According to r2SCAN+rVV10, a surface Zn atom (bonded to 2 O, and to 2 F of the adsorbate; level with the adsorbate-free surface's top heavy atom) beside the adsorbed product of the step WF5* → WF4* + F* (earlier: WF6 dissociates at its bond to F) on adsorbate-free wurtzite-type ZnO(101̄0) (adsorbed at a surface density of 0.75 × 10¹⁴ per cm²) (remark: the product may have lower forms) has a minimum bond distance r_min(Zn–O) of 1.92 Å, a longest Zn–O bond of 1.95 Å, a closest Zn–F contact distance to the adsorbate of 1.90 Å and a longest Zn–F bond length to the adsorbate of 2.10 Å.
At the r2SCAN+rVV10 level, the reaction Al-N-H* + BCl3 → Al-N-BCl2* + HCl (next cycle's ligand exchange; following N-H* + AlMe3 → N-AlMe2* + CH4 and then N-AlMe2* + NH3 → N-AlMe(NH2)* + CH4 and then N-AlMe(NH2)* + NH3 → N-Al(NH2)2* + CH4; the grafted Al is bonded to one N and two NH2 of the surface) on β-Si₃N₄(0001) (NH₂: 6.0/nm², NH: 6.0/nm²) (slab area 1.50 nm² per cell) shows a position of the slab's highest filled level on the vacuum scale following the reaction and release of any volatile product of -5.27 eV, a slab LUMO energy relative to vacuum after the reaction step (any gaseous product removed) of -1.36 eV and a difference in surface-normal dipole per cell, reacted surface without any gaseous product minus the step's starting surface (positive towards the vacuum) of -0.69 e Å.
At the TASK on r2SCAN geometries level, cubic BN (F-43m) containing 1.3×10²¹ cm⁻³ substitutional O on N sites (1.56% site fraction) (neutral dopants arranged periodically, fixed undoped r2SCAN cell, without spin-orbit interaction) (remark: not checked against measurements) shows a shift of the valence band maximum on doping, referenced to the host atomic cores of -0.056 eV, a spectral weight retained by the valence band edge of 98 %, an oxygen character of the valence band edge of 0.6 %, a CBM shift upon doping, with host-core alignment of -0.108 eV, a CBM spectral weight of 98 % and an O share of the CB edge of 1.8 %.
According to HISS, Cl on O's site in amorphous Ga-Zn oxide (Ga:Zn = 1:1) (at an O site originally bonded to Ga at 1.86 Å, Ga at 1.87 Å, Zn at 1.93 Å) (remark: a learned potential made the glass; not checked against measurements; one site in one model; the ion has left its site, so it's more like an interstitial near a neutral vacancy) has a (+/-) thermodynamic transition level below the conduction band edge of -0.02 eV.
According to DFT-r2SCAN, an O atom (bonded to 2 In and 1 Ga; 3.13 Å from the defect) at an O vacancy (charge 0; the missing O was bonded to 3 In and 1 Ga; nearest metals In at 1.6 Å, In at 2.0 Å, Ga at 2.4 Å, In at 2.4 Å and In at 3.7 Å) in amorphous In-Ga-O with In:Ga = 1:1 (remark: such values missed their lab check; a learned potential made the glass) has a ¹⁷O quadrupole coupling C_Q (eQV_zz/h) of 4.73 MHz and a η (EFG) of 0.77.
According to harmonic transition-state theory on r2SCAN+rVV10//rev-vdW-DF2, the reaction BOC(CF3)(CHC(CF3)(O))* → hfac* + B* on Ir(100) (hfac: hexafluoroacetylacetonate) (remark: the same calculation in rev-vdW-DF2 missed its lab check on barriers) has a base-10 logarithm of the forward reaction rate constant in s⁻¹ at 200 °C of 1.3, a base-10 logarithm of the forward reaction rate constant in s⁻¹ at 300 °C of 3.3, a base-10 logarithm of the forward reaction rate constant in s⁻¹ at 400 °C of 4.7 and a log10 of the reverse rate coefficient in s⁻¹ per surface site at 300 °C, for unit coverages of the reacting species of 2.2.
According to ωB97M-V//ωB97X-D3(BJ), the gas-phase ligand exchange InH2(CH3) + SiH4 → InH3 + SiH3CH3 has a transmission coefficient κ (Eckart tunneling, highest TS, 100 °C) of 1.2, a transmission coefficient κ (Eckart tunneling, highest TS, 200 °C) of 1.1, a transmission coefficient κ (Eckart tunneling, highest TS, 300 °C) of 1.1 and a transmission coefficient κ (Eckart tunneling, highest TS, 400 °C) of 1.
According to optB86b-vdW on r2SCAN geometries, dissolved Cu in NiSi2 (Fm-3m) (rich limits set by the pure elements or spontaneous vacancies, ignoring other compounds) (remark: the same calculation in r2SCAN missed its lab check) has an equilibrium Ea for Si-vacancy-assisted diffusion from the ground-state site, Ni-rich of 1.71 eV and an equilibrium activation energy for diffusion by the Si vacancy mechanism, relative to its most stable site (Si-rich limit) of 2.20 eV.
At the DFT-PBEsol level, niobium trialuminide (NbAl₃) (I4/mmm) (TiAl3-type (D022) structure, pulled in tension along [100] under a constant hydrostatic pressure of 8 GPa, other stresses allowed to relax, with stress and strain zeroed at the pressurized state) shows a Cauchy stress at 1% tensile strain of 2.41 GPa, a Cauchy stress at 2.5% tensile strain of 5.96 GPa, a Cauchy stress at 5% tensile strain of 11.6 GPa, a Cauchy stress at 7.5% tensile strain of 16.8 GPa, a Cauchy stress at 10% tensile strain of 21.3 GPa and a Cauchy stress at 12.5% tensile strain of 24.6 GPa.
At the DFT-r2SCAN level, a Si vacancy near the interface of SiO2 on 4H-SiC(1-100) (2.8 Å into the 4H-SiC from interface 1, at a site bonded to 4 C) (remark: one site in one model; the same calculation in HSE06 missed its lab check) shows an ε(-1/-2) − E_VBM, 4H-SiC of 1.88 eV and an ε(-2/-3) − E_VBM, 4H-SiC of 2.53 eV.
According to DFT-HSE06, Rh on the Zr site in ordered Hf₀.₅Zr₀.₅O₂ (P2₁) (ordered structure, atoms exchanged with the bulk elements) (remark: a hybrid suits this metal reservoir poorly; not checked against measurements) has a formation energy for EF in the middle of the band gap of 8.83 eV, a preferred defect charge q with the electron chemical potential at mid-gap of -1 e, a formation energy in the +2 charge state with the Fermi level at the valence band maximum of 8.23 eV, a formation energy in the +1 charge state with the Fermi level at the valence band maximum of 8.67 eV, a formation energy in the 0 charge state with the Fermi level at the valence band maximum of 9.79 eV and a formation energy in the -1 charge state with the Fermi level at the valence band maximum of 11.69 eV.
According to harmonic transition-state theory on rev-vdW-DF2, cleavage of SiH₄* into SiH₃* + H* on a NbSi₂(101̄2) slab terminated by Si and pre-covered by 3.9 N(CH₃)₂ per nm² (cell cross-section 1.53 nm^2) (remark: this method missed its lab check on clean surfaces' barriers; the layer rearranges into a higher form than its reference, and a lower one may exist; any barrier to entering the layer is left out) has a log10 of the reactive uptake coefficient at 300 °C, excluding site blocking by the layer of -0.7.
According to HSE06 on r2SCAN+rVV10 geometries, non-polar orthorhombic (Pbcn) HfO2 with La on 12.5% of the cation sites and compensating vacancies on 3.12% of the O sites, with the dopants clustered on neighbouring sites (Hf₂₈La₄O₆₂ cell at its equilibrium lattice parameters) (remark: not checked against measurements; the polar phase is strongly distorted) has an offset of the highest occupied level from that of the polar Pca2_1 phase, aligned at the anions of -0.16 eV and a lowest unoccupied level relative to that of the polar Pca21 phase, aligned at the anions of -0.92 eV.
At the DFT-r2SCAN level, interstitial O atom in the vicinity of the SiO₂/Si₃N₄ interface (1.4 Å into amorphous Si₃N₄ from interface 2, bonded to 2 Si at charge +2 and to 2 Si at charge -2, EF at the VBM of amorphous Si₃N₄, O₂ molecule reference) (remark: one site in one model; its depth differs with its charge; not checked against measurements) shows a defect formation energy in charge state -2 of 1.19 eV.
At the PBEsol ΔSCF on r2SCAN+rVV10 geometries level, a C atom (in C2H6N; bonded to 3 H and N; one of 2 alike) of the adsorbed product of the step SiMe3(NMe2) → SiMe3* + NMe2* on half-monolayer (2×1) phase of O in triply coordinated sites on W(110) (adsorbed at a surface density of 0.88 × 10¹⁴ per cm²) (remark: not checked against measurements; the product may have lower forms) shows a core-level C 1s binding-energy shift (relative to C bonded to 3 H and N in gaseous SiMe3(NMe2), after adding the adsorbate-free surface's work function) of -0.83 eV.
According to r2SCAN+rVV10//rev-vdW-DF2, the reaction Rh(cod)(Cp)* + O* → Rh(Cp)* + cyclo[CH(O)CH2CH2CHCHCH2CH2CH]* on Rh(211) precovered with 7.9 O per nm² (1.78 nm² cell, cod: 1,5-cyclooctadiene) (remark: the same calculation in rev-vdW-DF2 missed its lab check on clean surfaces' barriers; the surface itself rearranges; the layer rearranges into a higher form than its reference, and a lower one may exist; an adsorbate's ring lies on the surface, and has nearly left its metal; the barrier may be too high, as the path starts above the reactants' lowest state; the barrier may be too low, as DFT didn't follow the whole path; DFT didn't follow the whole path; the slab's lower magnetic state isn't used) has an activation energy relative to the separately adsorbed reactants of 2.11 eV.
At the DFT-r2SCAN level, Si on the La site adjacent to an O vacancy in hexagonal lanthana (P3̄m1) (charge +1, at a 4-fold site of O, C1 but nearly Cs symmetry, local vibrational mode: the highest of 3) (remark: its lab check passed, but had no case like this) shows a ²⁸Si→³⁰Si isotope shift of the harmonic frequency for the defect's Si atom of -9.2 1/cm.
At the DD-r2SCAN level, N on the O site in theta-aluminum oxide (3-fold Al-coordinated O site, mean distance 1.83 Å, total magnetic moment 1 μB for q = +2 and 0 μB for q = +1, metastable configuration for q = +1) (remark: such values missed their lab check) shows an emission linewidth at 0 K for electron capture by the +2 charge state of 0.71 eV.
At the HSE06 ΔSCF on r2SCAN+rVV10 geometries level, a C atom (in C8H20N2OTa; bonded to 3 H and C; one of 5 alike) of the adsorbed product of the step O-Ta(NtBu)(NEt2)2* + H2O → O-Ta(NtBu)(NEt2)(OH)* + HNEt2 (earlier: Ta(NtBu)(NEt2)3 binds at O-H and loses NEt2 as HNEt2) on amorphous InGaZnO4 with 6.9 OH per nm² (coverage 0.86 per nm²) (remark: its lab check passed, but had no case like this; one small patch, and a learned potential made the glass; the surface is metastable, as it has a lower form; the product may have lower forms) shows a C 1s core-level binding energy (CLBE, from the surface's pre-adsorption vacuum level, aligned to one measured peak) of 289.08 eV.
According to DFT-PBEsol, F interstitial migration in cubic gallium antimonide (path: the lowest for long-range travel, charge -1) (remark: not checked against measurements) has a lowest principal value of the migration dipole tensor, P_saddle − ⟨P_ground⟩ with the ground state averaged over its orientations (positive when it dilates the lattice) of -3.2 eV, a middle eigenvalue of ΔP = P_saddle − ⟨P_ground state⟩, with ⟨ ⟩ the average over orientations (positive for lattice expansion) of 2.5 eV and a highest principal value of the activation elastic dipole tensor (saddle point minus orientation-averaged ground state, positive for expansion) of 2.5 eV.
At the RPBE on r2SCAN geometries level, a single interstitial Ag atom in a-Ta₂N (relaxation started from the biggest holes in the network, averaged over sites) (remark: the same calculation in r2SCAN missed its lab check; a learned potential made the glass; other atoms move most in some hops; an estimate, as the glass settled further at some sites; single hops understate the barrier to diffusion) shows an insertion energy at the transition state of the easiest hop, with respect to bulk Ag of 3.29 eV.
At the DFT-r2SCAN level, a Ga atom (bonded to 4 O; to 5 O without the defect; 3.85 Å from the defect) at an O vacancy holding two H (charge 0; as two H on metals; the missing O was bonded to 3 Ga; nearest metals Ga at 1.9 Å, Ga at 2.1 Å, Ga at 2.6 Å, Ga at 3.0 Å and Ga at 3.4 Å) in amorphous Ga-Zn oxide (Ga:Zn = 5:1) (remark: such values missed their lab check; a learned potential made the glass) shows a gallium-71 quadrupolar coupling C_Q of 28.5 MHz and a η (EFG) of 0.81.
At the transition-state theory on PBEsol with r2SCAN+rVV10's prefactor level, the Mg monomer at an A step (square microfacet) on Al(111) (remark: the same calculation in r2SCAN+rVV10 missed its lab check on barriers) shows a single-path rate of adatom descent at the step via the hopping mechanism at 25 °C of 4.3e+08 s⁻¹, a single-path rate of adatom descent at the step via the hopping mechanism at 100 °C of 2.4e+09 s⁻¹, a single-path rate of adatom descent at the step via the hopping mechanism at 250 °C of 1.8e+10 s⁻¹ and a single-path rate of adatom descent at the step via the hopping mechanism at 400 °C of 5.3e+10 s⁻¹.
According to RPBE, Al diffusion along the Σ3 (110) twist grain boundary in bcc Mo (remark: the same calculation in r2SCAN missed its lab check) has a solute segregation energy from the preferred site in bulk molybdenum (negative for binding) of 0.03 eV.
At the level of a mean-field microkinetic model on optB88-vdW//rev-vdW-DF2 (worse than guessing on published processes), thermal ALD of TiN on N/Ti-terminated TiN(100) from TiBr4, then (CH3)3CNH2 (doses: 10 Pa for 2 s then 100 Pa for 10 s, with 5 s purges) (remark: this model missed its lab check; the model lacks some of a nitride's states, so a lack of growth may be false; no growth of TiN; that may be false, as this functional puts deposition too far uphill) shows a net GPC (N, 100 °C) of 0.00 atoms/nm², a net GPC (Ti, 100 °C) of 0.00 atoms/nm², a net GPC (N, 200 °C) of 0.00 atoms/nm², a net GPC (Ti, 200 °C) of 0.00 atoms/nm², a net GPC (N, 300 °C) of 0.00 atoms/nm² and a net GPC (Ti, 300 °C) of 0.00 atoms/nm².
At the r2SCAN with a full core hole level, an O atom (of a hydroxyl; neighbours Zn at 1.99 Å (which has 4 O), Zn at 1.99 Å (4 O), Zn at 1.99 Å (4 O); H at 1.033 Å; 1.03 Å from the defect) at interstitial H (charge +1; as a hydroxyl; nearest metals Zn at 2.4 Å, Zn at 2.4 Å, Zn at 2.5 Å, Zn at 2.5 Å and In at 3.0 Å) in amorphous In-Zn-O with In:Zn = 1:3 (spectral broadening 1 eV, measured ZnO peak used as the energy calibration standard) (remark: not checked against measurements; a learned potential made the glass; includes a lasting rearrangement of the glass) shows a σ_peak (O K-edge absorption, 1st of 2 peaks) of 0.84 Mb and an O K-edge XAS intensity at the top of peak 2 of 2 (as a cross section) of 1.71 Mb.
At the RPBE at r2SCAN's lattice level, Cl on the Se site adjacent to N on the Se site in cubic zinc selenide (charge 0, Cs symmetry, local vibrational mode: the 2nd highest of 4) shows a harmonic wavenumber for a supercell of 64 lattice sites with single-k-point sampling of 540 1/cm.
According to CCSD(T) with measured sublimation enthalpies and rev-vdW-DF2's formation energy of the solid, the reaction Ni(dmap)2(g) + AlH3(N(CH3)3)(g) → NiAl(s) + 2 CH3N(CH3)CH2C(CH3)O(g) + N(CH3)3(g) + 5/2 H2(g) (dmap: 1-dimethylamino-2-propoxide) has an enthalpy change of the reaction at 298 K of 0.26 eV.
At the r2SCAN+rVV10 level, polar orthorhombic (Pca21) Hf₀.₅Zr₀.₅O₂ with Zn on 3.12% of the cation sites and compensating vacancies on 1.56% of the O sites ((001) epitaxial film, biaxial strain of 0%, alloy modelled by one Zr₁₆Hf₁₅ZnO₆₃ SQS, spatially uniform switching via a tetragonal structure) shows a mean anion displacement between the two polarization states, relative to the cations of 0.536 Å and an anion effective charge Z_eff averaged over its displacement of -1.96 e.
According to DFT-HSE06, C on the O site adjacent to the H interstitial in hafnia (HfO₂) (Pca2₁) (charge 0, spin 1/2, on the O site with 3 Hf at a mean 2.10 Å, about C1 symmetry, nucleus: O with 3 Hf at 2.04 to 2.19 Å, 2.62 Å from the atom with the most spin) (remark: this charge is never the stable one; the electron may be partly the host's own) has a Np↑ − Np↓ in the atom's PAW sphere of 0.045 electrons.
According to r2SCAN on HSE06 geometries, Si on the Zr site adjacent to Ti on the Zr site in baddeleyite (zirconium dioxide) (charge +1, spin 1/2, about C1 symmetry, nucleus: Si with 4 O at 1.64 to 1.68 Å, part of the defect, 2.83 Å from the atom with the most spin) (remark: a lower, rearranged state exists; the isotropic part lacks core polarization) has a ²⁹Si isotropic hyperfine coupling constant of 20.4 MHz and a ²⁹Si anisotropic hyperfine parameter b (with A∥ = a + 2b) of 0.66 MHz.
At the ωB97M-V/SMD//B3LYP-D4 level, the first intermediate of Si-O bond rupture by H2O in Si(OH)₂F-OSi(OH)₃ (cluster representation of SiO₂) in aqueous solution (4 further explicit waters, in pure water, associative path; at this point: adduct) shows a Wiberg bond order (WBO) of the silicon–oxygen bond to the leaving group of 0.67, an IAO-derived charge of the silicon center of 1.93 e and a q_IAO(leaving O) of -1.03 e.